Simulation summary

formula	space group	case	theory	remark	result
In2BAl3N6	Cm	-	DFT (LDA)	-	directionally averaged hole effective mass (harmonic mean) 0.682 m₀
In3Ga2P4As	R3m	-0.75% uniaxial strain along [0001]	DFT (PBE)	-	directionally averaged hole effective mass (harmonic mean) 0.105 m₀; elastic strain energy 0.523 meV atom⁻¹; uniaxial stress (tension positive) -0.850 GPa
CsGeI₂Br	Pmmm	-	DFT (PBE)	-	directionally averaged hole effective mass (harmonic mean) 0.365 m₀
CdSnO₂	P2₁/m	-	DFT (LDA)	-	directionally averaged hole effective mass (harmonic mean) 0.890 m₀
mercuric sulfate	Pmn2₁	-	DFT (PBEsol)	doubtful	directionally averaged hole effective mass (harmonic mean) 1.559 m₀
KSrHfBiO6	F-43m	+2.25% biaxial strain in the (001) plane	DFT (LDA)	-	directionally averaged hole effective mass (harmonic mean) 1.374 m₀
ordered W₀.₂₅Mo₀.₇₅O₃	Pm	biaxially strained by +0.5% in the (001) plane	DFT (LDA)	-	directionally averaged hole effective mass (harmonic mean) 1.726 m₀
GaScAl2O6	R3	+0.8% biaxial strain in the (11-20) plane	DFT (PBE)	doubtful	directionally averaged hole effective mass (harmonic mean) 1.691 m₀
Hf₂SrBaO₆	P4/mmm	under uniaxial strain of +2% in the [110] direction, other dimensions fixed	DFT (PBE)	doubtful	directionally averaged hole effective mass (harmonic mean) 1.326 m₀
Zn₃CdMgS₅	R3m	-	DFT (PBE)	-	directionally averaged hole effective mass (harmonic mean) 0.550 m₀
AlInS₃	Cm	under uniaxial strain of -3% in the [010] direction, other dimensions fixed	PBE+D3(BJ)	-	directionally averaged hole effective mass (harmonic mean) 0.582 m₀; elastic strain energy 6.589 meV atom⁻¹; uniaxial stress (tension positive) -3.473 GPa
Al₂YLaO₆	I4̄2m	(100) biaxial strain, ε_∥ = +3%, ε_⊥ = 0	r²SCAN+D3(BJ)	-	directionally averaged hole effective mass (harmonic mean) 1.007 m₀; elastic strain energy 29.14 meV atom⁻¹; ⟨σ_∥⟩ (tension positive) 13.92 GPa
ordered CdTe₀.₅Se₀.₅	P4̄m2	biaxially strained by -3.6% in the (110) plane	mBJ	-	directionally averaged hole effective mass (harmonic mean) 0.345 m₀
TiZrHf₂O₈	Cm	biaxially strained by -2% in the (010) plane	DFT (r2SCAN)	-	directionally averaged hole effective mass (harmonic mean) 2.623 m₀; elastic strain energy 13.07 meV atom⁻¹; ⟨σ_∥⟩ (tension positive) -7.890 GPa
ordered MgS₀.₇₅Te₀.₂₅	Pm	uniaxial strain ε = +0.75% along [010]	DFT (PBEsol)	doubtful	directionally averaged hole effective mass (harmonic mean) 0.687 m₀
Al₂Ga₂SiO₈	Cm	biaxially strained by +0.75% in the (001) plane	DFT (LDA)	-	directionally averaged hole effective mass (harmonic mean) 3.517 m₀
Mg3Si2GeN6	P31m	-	LAK	doubtful	directionally averaged hole effective mass (harmonic mean) 1.072 m₀
ZnLaPO	P4/nmm	-	DFT (PBE)	-	directionally averaged hole effective mass (harmonic mean) 0.418 m₀
ZrTiO4	Pmmn	-	PBEsol+U+D3(BJ)-ATM	doubtful	directionally averaged hole effective mass (harmonic mean) 1.174 m₀
boron nitride	P6₃/mmc	biaxially strained by +2.4% in the (0001) plane	non-SCC DFTB+LJ (tight binding)	doubtful	directionally averaged hole effective mass (harmonic mean) 1.069 m₀
InScY₂N₄	R3m	biaxially strained by -4.5% in the (0001) plane	DFT (PBEsol)	-	directionally averaged hole effective mass (harmonic mean) 0.414 m₀; elastic strain energy 72.89 meV atom⁻¹; ⟨σ_∥⟩ (tension positive) -21.02 GPa
ZnLi₆O₄	P4₂/nmc	-	PBEsol+U	-	directionally averaged hole effective mass (harmonic mean) 1.742 m₀
Sn₃GeSi₂N₈	Pm	(100) biaxial strain, ε_∥ = +2%, ε_⊥ = 0	DFT (LDA)	doubtful	directionally averaged hole effective mass (harmonic mean) 1.703 m₀
Al₂InScN₄	I4̄	-	DFT (LDA)	doubtful	directionally averaged hole effective mass (harmonic mean) 1.991 m₀